Simulation summary

Sn(SCN)2 (stannous thiocyanate) (space group P-1, #2)
functional: r²SCAN+rVV10
C44: 8.1 GPa
C55: 12.4 GPa
C66: 7.9 GPa
C14: 1.6 GPa
C15: -0.5 GPa
C16: 0.5 GPa

CaAgAu (space group C2/m, #12)
functional: r2SCAN
C44: 22.5 GPa
C55: 25.1 GPa
C66: 15.9 GPa
C15: 7.4 GPa
C25: 20.8 GPa
C35: -0.7 GPa

Ag3ZnF6 (space group P21/c, #14)
functional: r2SCAN
C46: 7.1 GPa

Pd7CuP2 (space group I4/mmm, #139)
functional: r2SCAN
C11: 236 GPa
C12: 152 GPa
C13: 134 GPa
C33: 243 GPa
C44: 46.1 GPa
C66: 68.3 GPa

Sc3CrS6 (space group R-3, #148)
functional: r2SCAN
C11: 134 GPa
C12: 39.4 GPa
C13: 42.1 GPa
C33: 118 GPa
C44: 47.5 GPa
C14: -1.4 GPa

InAl2B28 (space group P1, #1)
functional: r2SCAN
C44: 198 GPa
C55: 196 GPa
C66: 173 GPa
C14: -30.3 GPa
C15: -37.2 GPa
C16: -1.9 GPa

MgCdS2 (space group Pna21)
functional: r2SCAN
C11: 86.7 GPa
C12: 50.2 GPa
C13: 43.3 GPa
C22: 86.3 GPa
C23: 43.3 GPa
C33: 93.0 GPa

TiPdCuAl (space group F-43m, #216)
functional: r2SCAN
C11: 186 GPa
C12: 149 GPa
C44: 95.7 GPa

Y3Pt4In4 (space group Immm, #71)
functional: r2SCAN
C11: 127 GPa
C12: 98.7 GPa
C13: 101 GPa
C22: 148 GPa
C23: 92.7 GPa
C33: 146 GPa

SbAsSe3 (space group P21/m, #11)
functional: r²SCAN+rVV10
C46: -5.4 GPa

Ta4W3Ir (space group Pmmm, #47)
functional: r2SCAN
C44: 139 GPa
C55: 97.2 GPa
C66: 103 GPa

Ca2Pd6Ge (space group C2/m, #12)
functional: r2SCAN
C44: 23.5 GPa
C55: 42.4 GPa
C66: 43.9 GPa
C15: 4.9 GPa
C25: -0.5 GPa
C35: 2.6 GPa

Sc4Ga2Al5 (space group P2/m, #10)
functional: r2SCAN
C46: 6.4 GPa

Ba3CeRe2N8 (space group P-3m1)
functional: r2SCAN
C11: 152 GPa
C12: 51.8 GPa
C13: 44.1 GPa
C33: 189 GPa
C44: 33.0 GPa
C14: -10.0 GPa

Ti6Rh2Al (space group C2/m)
functional: r2SCAN
C11: 221 GPa
C12: 121 GPa
C13: 94.8 GPa
C22: 182 GPa
C23: 101 GPa
C33: 222 GPa

ordered Sr0.5Ca2.5Sb2 (space group C2/m, #12)
functional: r²SCAN+rVV10
C46: -2.4 GPa